boron diffusion along the Σ11 (113)[1-10] symmetric tilt grain boundary in face-centered cubic iridium; RPBE (remark: the same calculation in r2SCAN missed its lab check); substitutional boron energy relative to the most stable boron state there 0.82 eV; ΔE(B_i) relative to the most stable B state there 0.00 eV